Calculated properties

Calculations on Rb3Au3Sb2 (R-3m) (temperature: 300) with Boltzmann equation in PBEsol yield a phonon ⟨Γ/ω⟩ at 300 K (PBEsol, BTE) of 34.82 %. Calculations on B1 YSe with DFT-PBEsol yield an electron-phonon-coupling-weighted log-average phonon energy of 11.3 meV, a λL (clean limit) of 40 nm, an intrinsic coherence length ξ0 of 180 nm, a Fermi-surface variation of the superconducting energy gap Δ of 69 % and a λep⟨(ħω)²⟩ of 132 meV². Calculations on Zr5O2N5 (C2/m) with r2SCAN with the coupling to phonons yield a r2SCAN Sommerfeld coefficient of 3.39 mJ/(mol K²). Calculations on TlAlSiO4 (Pnma) with DFT-r2SCAN yield a bulk modulus of 63 GPa. Calculations on Ra3Ir2O9 (R-3c) with DFT-r2SCAN (remark: without scattering by spins) yield a lattice thermal conductivity κa at 300 K from r2SCAN BTE calculations of 1.82 W/mK, a κph(300 K) parallel to b from the Peierls–Boltzmann equation at the r²SCAN level of 1.82 W/mK, a lattice thermal conductivity along [001] at 300 K obtained by solving the BTE with r2SCAN force constants of 1.48 W/mK, a r2SCAN-BTE orientationally averaged lattice thermal conductivity at 300 K in the isotopically pure limit of 1.72 W/mK and a lattice thermal conductivity along the most conductive direction at 300 K (BTE, r2SCAN) of 1.82 W/mK. Calculations on Sr2NbO4 (I4/mmm) with DFT-r2SCAN yield a rigidity modulus of 69 GPa and an E-modulus of 178 GPa. Calculations on HgZnSeS (R3m) (temperature: 300) with Boltzmann equation in PBEsol yield an average lattice thermal conductivity at 300 K from the Boltzmann transport equation (PBEsol) of 2.84 W/mK, a lattice thermal conductivity along the least conductive direction at 300 K (BTE, PBEsol) of 1.96 W/mK, a ratio of κph in the most conductive direction to that in the least conductive (300 K, Boltzmann equation, PBEsol) of 1.67, a phonon ⟨Γ/ω⟩ at 300 K (PBEsol, BTE) of 3.71 % and a relative contribution of phonon coherences to the lattice thermal conductivity at 300 K (BTE, PBEsol) of 2.74 %. Calculations on Pb2ZrTiO6 (P4mm) with PBE0 yield a magnetization M of 0.00 μ_B/atom. With DFT-r2SCAN, we obtain for Cu2GaAlSeS3 (P1) a volume per atom of 19.2 Å³ per atom. Calculations on Mg5(PO4)3F (P63/m) with DFT-r2SCAN yield a r2SCAN-calculated ε_inf of 2.63. With DFT-r2SCAN, we obtain for Ti3In2N (P4132) a r2SCAN electron-phonon resistivity at 300 K in the lowest-resistivity direction, including any SOC correction of 81.32 micro-ohm cm. With DFT-r2SCAN, we obtain for LaGaSe2 (Pm) a volume per atom of 25.0 Å³ per atom.